{"formula": "TiClBr2⁺ formation from gas-phase TiClBr3 (e⁻ + TiClBr3 → TiClBr2⁺ + Br + 2e⁻)", "xc": "ωB97M-V//ωB97X-D3(BJ)", "remark": "not checked against measurements", "thermochemical threshold at 0 K [eV]": 11.86}
{"formula": "Mo(acac)2* → Mo(acac)* + acac* on Mo(321)", "case": "acac: acetylacetonate", "xc": "r2SCAN+rVV10//rev-vdW-DF2", "remark": "the same calculation in rev-vdW-DF2 missed its lab check; an earlier saddle may be higher", "activation barrier relative to the adsorbed reactant [eV]": 0.33}
{"formula": "the gas-phase reaction CH3NHCH2CH2N(CH3)CH3 → CH3N(CH3)CHCH2 + CH3NH2", "xc": "ωB97M-V//PBE0-D3(BJ)", "remark": "not checked against measurements", "enthalpy of reaction at 298 K [kJ/mol]": 41.3}
{"formula": "H2Se on the hydroxylated (-111) facet of monoclinic-phase ZrO2 bearing 4.5 bridging OH nm⁻²", "case": "coverage 0.75 per nm², reacted: split into SeH (on Zr) and H (on O), 1 Se-H bond opened", "xc": "r2SCAN+rVV10", "remark": "not checked against measurements; other products may be lower", "reactive adsorption energy from the gas (negative if exothermic) [eV]": -1.31}